{"compound": "ordered Sr1.5Ca1.5Au2(0 1 1) surface", "space_group": "Amm2", "system": "top layer Au, then Sr and, on the other side, top layer Ca, then Au and Sr", "method": "r²SCAN", "surface energy averaged over both terminations [J/m2]": 0.57, "average tensile surface stress (τ11 + τ22)/2 [N/m]": 0.6}
{"compound": "La2Rh5B4(1 1 1) surface", "space_group": "Fmmm", "system": "top layer half a layer of Rh, then La", "method": "r²SCAN", "work function Φ [eV]": 3.15}
{"compound": "GaNbO4 (gallium niobate)", "space_group": "C2/m", "system": "(0 1 0) surface plane, top layer GaNbO4, then GaNbO4, from the bulk band edges", "method": "HSE", "electron affinity (EA) [eV]": 3.07}
{"compound": "B2 nickel monosilicide(1 0 0) surface", "system": "top layer half a layer of Ni, then Si", "method": "r²SCAN", "Ni surface-atom displacement along the outward normal, referenced to the slab center [angstrom]": -0.82}